formula	space group	case	theory	remark	result
In₂SiS₃	#2	electron transport	HSE06 with spin–orbit coupling	-	max. power factor/τ (Seebeck magnitude ≥ 100 μV/K, T = 300 K) 12 ×10¹⁰ W/(m K² s)
MgCaBaAs₂	#36	electron transport	r²SCAN with spin–orbit coupling	The undoped crystal's own electrons and holes change the coefficient by 10 μV/K or more up to 10¹⁸ per cm³ at 900 K, and the second set's often at heavier doping and lower temperature too. Those values hang on the gap, and on giving electrons and holes the same relaxation time. r2SCAN usually makes a gap too narrow. HSE06 gives these bands a gap of 1.19 eV	peak τ-scaled power factor σS²/τ at 300 K 4.3 ×10¹⁰ W/(m K² s); peak τ-scaled power factor σS²/τ at 600 K 14 ×10¹⁰ W/(m K² s); peak τ-scaled power factor σS²/τ at 900 K 29 ×10¹⁰ W/(m K² s)
zinc-blende CdSe	F-43m	electrons	r²SCAN with spin–orbit coupling	-	peak τ-scaled power factor σS²/τ at 300 K 1.2 ×10¹⁰ W/(m K² s); peak τ-scaled power factor σS²/τ at 600 K 3.3 ×10¹⁰ W/(m K² s); peak τ-scaled power factor σS²/τ at 900 K 6.0 ×10¹⁰ W/(m K² s)
Nb₂MgO₆	#136	valence-band holes	HSE06 with spin–orbit coupling	-	peak τ-scaled power factor σS²/τ at 300 K 5.8 ×10¹⁰ W/(m K² s); peak τ-scaled power factor σS²/τ at 600 K 15 ×10¹⁰ W/(m K² s); peak τ-scaled power factor σS²/τ at 900 K 26 ×10¹⁰ W/(m K² s)
Mo₃Zn₂O₈	#186	electron transport	HSE06 with spin–orbit coupling	The electrons are so heavy that they may hop rather than move in bands, which the calculation assumes	peak τ-scaled power factor σS²/τ at 300 K 17 ×10¹⁰ W/(m K² s); peak τ-scaled power factor σS²/τ at 600 K 14 ×10¹⁰ W/(m K² s); peak τ-scaled power factor σS²/τ at 900 K 13 ×10¹⁰ W/(m K² s)
SnSr₂Te₂S₂	#11	electron transport	HSE06 with spin–orbit coupling	-	peak τ-scaled power factor σS²/τ at 300 K 6.2 ×10¹⁰ W/(m K² s); peak τ-scaled power factor σS²/τ at 600 K 18 ×10¹⁰ W/(m K² s); peak τ-scaled power factor σS²/τ at 900 K 34 ×10¹⁰ W/(m K² s)
Al₂InAs₃	#9	electron transport	r²SCAN with spin–orbit coupling	-	peak τ-scaled power factor σS²/τ at 300 K 14 ×10¹⁰ W/(m K² s); peak τ-scaled power factor σS²/τ at 600 K 45 ×10¹⁰ W/(m K² s); peak τ-scaled power factor σS²/τ at 900 K 85 ×10¹⁰ W/(m K² s)
CdGeAsP	#9	electron transport	HSE06 with spin–orbit coupling	-	peak τ-scaled power factor σS²/τ at 300 K 1.3 ×10¹⁰ W/(m K² s); peak τ-scaled power factor σS²/τ at 600 K 10 ×10¹⁰ W/(m K² s); peak τ-scaled power factor σS²/τ at 900 K 31 ×10¹⁰ W/(m K² s)
α-TiNI	-	electron transport	HSE06 with spin–orbit coupling	-	peak τ-scaled power factor σS²/τ at 300 K 6.1 ×10¹⁰ W/(m K² s); peak τ-scaled power factor σS²/τ at 600 K 11 ×10¹⁰ W/(m K² s); peak τ-scaled power factor σS²/τ at 900 K 16 ×10¹⁰ W/(m K² s)
Mg₂Ba₂As₂O	#12	electron transport	r²SCAN with spin–orbit coupling	-	peak τ-scaled power factor σS²/τ at 300 K 3.1 ×10¹⁰ W/(m K² s); peak τ-scaled power factor σS²/τ at 600 K 11 ×10¹⁰ W/(m K² s); peak τ-scaled power factor σS²/τ at 900 K 23 ×10¹⁰ W/(m K² s)
Ac₂O₃	#164	electron transport	r²SCAN with spin–orbit coupling	-	peak τ-scaled power factor σS²/τ at 300 K 20 ×10¹⁰ W/(m K² s); peak τ-scaled power factor σS²/τ at 600 K 48 ×10¹⁰ W/(m K² s); peak τ-scaled power factor σS²/τ at 900 K 71 ×10¹⁰ W/(m K² s)
In2AlAsSe3	Cm	electrons	r²SCAN with spin–orbit coupling	-	peak τ-scaled power factor σS²/τ at 300 K 1.8 ×10¹⁰ W/(m K² s); peak τ-scaled power factor σS²/τ at 600 K 6.5 ×10¹⁰ W/(m K² s); peak τ-scaled power factor σS²/τ at 900 K 15 ×10¹⁰ W/(m K² s)
TmAgSi	P-62m	electrons	r²SCAN with spin–orbit coupling	The undoped crystal's own electrons and holes change the coefficient by 10 μV/K or more up to 10²⁰ per cm³ at 300 K, up to 10²¹ at 600 K and up to 10²¹ at 900 K, and the second set's often at heavier doping and lower temperature too. Those values hang on the overlap, and on giving electrons and holes the same relaxation time. r2SCAN can close a real gap. In the DFT code and without spin-orbit coupling, HSE06 gives these bands no gap	peak τ-scaled power factor σS²/τ at 300 K 1.7 ×10¹⁰ W/(m K² s); peak τ-scaled power factor σS²/τ at 600 K 4.4 ×10¹⁰ W/(m K² s); peak τ-scaled power factor σS²/τ at 900 K 7.1 ×10¹⁰ W/(m K² s)
CaMgSi	Pnma	holes	r²SCAN with spin–orbit coupling	The undoped crystal's own electrons and holes change the coefficient by 10 μV/K or more up to 10¹⁸ per cm³ at 300 K, up to 10¹⁹ at 600 K and up to 10²⁰ at 900 K, and the second set's often at heavier doping and lower temperature too. Those values, of which some even have their sign reversed, hang on the gap, and on giving electrons and holes the same relaxation time. r2SCAN usually makes a gap too narrow. HSE06 gives these bands a gap of 0.29 eV	max. power factor/τ (Seebeck magnitude ≥ 100 μV/K, T = 300 K) 3.6 ×10¹⁰ W/(m K² s); max. power factor/τ (Seebeck magnitude ≥ 100 μV/K, T = 600 K) 16 ×10¹⁰ W/(m K² s); max. power factor/τ (Seebeck magnitude ≥ 100 μV/K, T = 900 K) 35 ×10¹⁰ W/(m K² s)
HgCuAgSiS₄	#82	electron transport	HSE06 with spin–orbit coupling	-	max. power factor/τ (Seebeck magnitude ≥ 100 μV/K, T = 300 K) 1.9 ×10¹⁰ W/(m K² s); max. power factor/τ (Seebeck magnitude ≥ 100 μV/K, T = 600 K) 5.2 ×10¹⁰ W/(m K² s); max. power factor/τ (Seebeck magnitude ≥ 100 μV/K, T = 900 K) 26 ×10¹⁰ W/(m K² s)
Ba2Ca(BO3)2	C2/m	electrons	HSE06 with spin–orbit coupling	-	peak τ-scaled power factor σS²/τ at 300 K 3.9 ×10¹⁰ W/(m K² s); peak τ-scaled power factor σS²/τ at 600 K 11 ×10¹⁰ W/(m K² s); peak τ-scaled power factor σS²/τ at 900 K 18 ×10¹⁰ W/(m K² s)